First-principles data

According to r²SCAN, LaHfNbN3 [P21/m] has an elastic constant (C46) of -9.9 GPa. According to r²SCAN, TaCoRuIr [Pmmm] has an elastic constant (C11) of 413 GPa, an elastic constant (C12) of 234 GPa, an elastic constant (C13) of 231 GPa, an elastic constant (C22) of 341 GPa, an elastic constant (C23) of 176 GPa and an elastic constant (C33) of 420 GPa. At the r²SCAN level, Zr3RhCu2 [Cmmm] shows an elastic constant (C11) of 186 GPa, an elastic constant (C12) of 101 GPa, an elastic constant (C13) of 128 GPa, an elastic constant (C22) of 184 GPa, an elastic constant (C23) of 122 GPa and an elastic constant (C33) of 186 GPa. According to r²SCAN+rVV10, La4GePSe2 [P2/m] has an elastic constant (C11) of 124 GPa, an elastic constant (C12) of 37.9 GPa, an elastic constant (C13) of 51.0 GPa, an elastic constant (C22) of 125 GPa, an elastic constant (C23) of 51.7 GPa and an elastic constant (C33) of 105 GPa. According to r²SCAN+U, MgZnMn2O6 [R3] has an elastic constant (C15) of 4.1 GPa. According to r²SCAN+rVV10, UTa2OS6Cl6 [P-1] has an elastic constant (C45) of 0.6 GPa, an elastic constant (C46) of -0.6 GPa and an elastic constant (C56) of -1.7 GPa. According to r²SCAN, Sr8AgGa2 [C2/m] has an elastic constant (C46) of 2.0 GPa. According to r²SCAN, Ca3Au4In7 [C2/m] has an elastic constant (C46) of 2.4 GPa.